DFT results

| crystal | space group | case | method | remark | result |
|---|---|---|---|---|---|
| rhombohedral GaAl3BAs5 | R3m | -1.5% (0001) biaxial strain | PET-OMat-S (machine-learned potential) | without LO-TO splitting | maximum zone-center phonon frequency (no LO-TO splitting) 625 cm-1 |
| Ge3Si | P-4m2 | - | M06-SX | - | calculated lowest direct band-gap energy E_dir 1.199 eV |